| Compound | Method | Remark | Log10 of an upper bound on the high-pressure rate constant in s⁻¹ (200 °C) | Log10 of an upper bound on the high-pressure rate constant in s⁻¹ (300 °C) | Log10 of an upper bound on the high-pressure rate constant in s⁻¹ (400 °C) |
|---|---|---|---|---|---|
| gas-phase reaction CaEt2 → CaEt + Et | a collision-limit estimate on r2SCAN-D4//PBE0-D3(BJ) | not checked against measurements | 0.0 | 3.3 | 5.6 |
| gas-phase reaction AuCl → Au + Cl | a collision-limit estimate on CCSD(T)//PBE0-D3(BJ) | not checked against measurements | -16.2 | -10.8 | -7.0 |
| gas-phase reaction BCl2(NH2) → BCl2 + NH2 | a collision-limit estimate on ωB97M(2)//PBE0-D3(BJ) | not checked against measurements | -44.2 | -33.2 | -25.5 |
| the gas-phase reaction PtCpMe3 → PtMe3 + Cp | a collision-limit estimate on PBE0-D3(BJ) | not checked against measurements | -11.8 | -6.1 | -2.1 |
| gas-phase reaction TiCl3(OSiH3) → TiCl3 + OSiH3 | a collision-limit estimate on CCSD(T)//PBE0-D3(BJ) | not checked against measurements | -33.1 | -24.1 | -17.7 |
| the gas-phase reaction GeCl3(NiPr2) → GeCl3 + NiPr2 | a collision-limit estimate on ωB97M(2)//PBE0-D3(BJ) | not checked against measurements | -13.7 | -7.8 | -3.7 |
| gas-phase reaction Sn(EtCp)2 → Sn(EtCp) + EtCp | a collision-limit estimate on r2SCAN-D4//PBE0-D3(BJ) | not checked against measurements | -6.5 | -1.7 | 1.6 |
| gas-phase reaction Hf(MeCp)Br3 → Hf(MeCp)Br2 + Br | a collision-limit estimate on ωB97M(2)//PBE0-D3(BJ) | not checked against measurements | -29.4 | -21.3 | -15.6 |
| gas-phase reaction Hf(NMe2)3(OEt) → Hf(NMe2)3 + OEt | a collision-limit estimate on r2SCAN-D4//PBE0-D3(BJ) | not checked against measurements | -33.8 | -24.5 | -18.0 |
| gas-phase reaction Hf(MeCp)Et3 → Hf(MeCp)Et2 + Et | a collision-limit estimate on ωB97M-V//PBE0-D3(BJ) | not checked against measurements | -14.4 | -8.4 | -4.2 |
| gas-phase reaction YBr → Y + Br | a collision-limit estimate on ωB97M-V//PBE0-D3(BJ) | not checked against measurements | -32.6 | -24.3 | -18.5 |
| the gas-phase reaction [PbBr2]2 → 2 PbBr2 | a collision-limit estimate on PBE0-D3(BJ) | not checked against measurements | 5.4 | 7.8 | 9.5 |